Within r2SCAN meta-GGA, SrHf8C2N8 in P21/m is found to have a magnetic moment per atom of 0.00 Bohr magnetons per atom.
Ni2GaBi in P4/nmm was studied in r2SCAN meta-GGA, where its magnetic moment per atom equals 0.00 Bohr magnetons per atom.